Compound & Space group & System & Method & Result \\
\hline
Fe3NiAl4 & P4/mmm & - & DFT-r2SCAN & wavelength of the reflectance dip 460 nm; R at the reflectance dip 46 % \\
Pd4La2SbAs3 & #115 & - & DFT-r2SCAN & As 4p partial density of states at the Fermi level per eV per As atom 0.44 \\
Mg2MnTaN4 & P2/m & - & r²SCAN with spin–orbit coupling & MAE density 0.15 MJ/m³; magnetic anisotropy ΔE 0.078 meV per magnetic atom; μ₀H_a 0.70 T; κ (magnetic hardness) 0.80; theoretical limit of the magnetic energy product (BH)_max 60 kJ/m³; spin magnetization μ₀M 0.55 T \\
Ga6RhSr & #123 & - & DFT-r2SCAN & smallest gallium–gallium separation d_min 2.48 angstrom; nearest-neighbour Rh–Ga distance 2.55 angstrom; nearest-neighbour Sr–Ga distance 3.29 angstrom \\
Ga3Rh4La2Ca & #115 & - & DFT-r2SCAN & real part of the dielectric function at 633 nm 6.1; ε″(633 nm) 21 \\
NpOsPN & P4/nmm & 237Np Mössbauer spectrum & DFT-r2SCAN & isomer shift at Np nuclei (NpAl2 standard) -6 mm/s \\
Ag2CuSr2 & #12 & - & DFT-r2SCAN & average atomic basin volume of strontium from Bader analysis 21.9 Å3; average atomic basin volume of copper from Bader analysis 24.5 Å3; average atomic basin volume of silver from Bader analysis 34.2 Å3 \\
Rb3HIBr & C2/m & - & DFT-HSE06 & computed electronic band gap 3.5 eV \\
Pd3BaAsP & #63 & - & DFT-r2SCAN & ωp 2.99 eV; Fermi velocity vF (rms) 4.14 ×10⁵ m/s; ρ0 × λ 25.0 ×10⁻¹⁶ Ω m²; minimum plasma frequency 2.09 eV; maximum Drude plasma frequency 3.49 eV; resistivity scaling figure of merit ρλ for the best axis 17.8 ×10⁻¹⁶ Ω m² \\
C5H7Cl2NO2 & #14 & - & r²SCAN+rVV10 & heat of formation -0.5 eV/atom \\
PdCa & #62 & - & DFT-r2SCAN & Pd 4d electron count per atom (filled states) 9.7; mean energy of the filled palladium 4d states measured from the Fermi level -2.51 eV \\
Ba3CaCuSi6O17 & Ama2 & - & DFT-r2SCAN & hole mass along the b-axis 7.8 m_e; mh* (∥ c) 23 m_e \\
Ca2Ba7 & #162 & - & DFT-r2SCAN & elastic stiffness constant C11 18.8 GPa; elastic stiffness constant C12 6.3 GPa; elastic stiffness constant C13 2.5 GPa; elastic stiffness constant C33 23.9 GPa; elastic stiffness constant C44 4.8 GPa; elastic stiffness constant C15 4.3 GPa \\
AlTa4C2P & #187 & - & DFT-r2SCAN & wavelength of the reflectance dip 530 nm; R at the reflectance dip 46 % \\
SnZr2Sc & #123 & - & DFT-r2SCAN & largest on-site spin moment (sphere-integrated) 0.22 μ_B \\
AlIrNiHf & #216 & - & DFT-r2SCAN & wavelength of the reflectance dip 460 nm; R at the reflectance dip 36 % \\
Rh4TmB4 & #137 & - & DFT-r2SCAN & ħω_p (intraband, unscreened) 3.75 eV; minimum unscreened plasma energy over polarizations 3.33 eV; energy of the lowest-lying plasmon 19.13 eV; −ε′/ε″ (633 nm) 0.03; absorptance averaged over the solar spectrum in the opaque limit 44 %; visible light transmittance of a 10 nm film 24 % \\
AlAu6Pd12 & #148 & - & DFT-r2SCAN & density of states at the Fermi energy 0.74 per eV per atom \\
Na3Mn3CrS8 & R-3m & - & DFT-r2SCAN & heat of formation -1.1 eV/atom \\
Mg3In2Ga2 & P-1 & - & DFT-r2SCAN & Ga quadrupolar coupling magnitude 23.2 MHz; highest nuclear quadrupole resonance frequency of gallium 12.6 MHz \\
Eu4As2O & #139 & - & r²SCAN+rVV10 & Eu 5d electron count per atom (filled states) 1.3; mean energy of the filled europium 5d states measured from the Fermi level -3.55 eV; Eu 4f electron count per atom (filled states) 6.9; mean energy of the filled europium 4f states measured from the Fermi level -0.51 eV; As 4s electron count per atom (filled states) 1.5; mean energy of the filled arsenic 4s states measured from the Fermi level -10.65 eV \\
RbLi2CeBr6 & R-3 & - & r²SCAN+U & magnetic moment per atom 0.1 μ_B/atom \\
SnSc4GeC & #63 & - & DFT-r2SCAN & N(EF) including spin-orbit coupling 0.07 per eV per atom \\
IrWTaTi & #216 & - & DFT-r2SCAN & elastic stiffness constant C11 463 GPa; elastic stiffness constant C12 152 GPa; elastic stiffness constant C44 106 GPa \\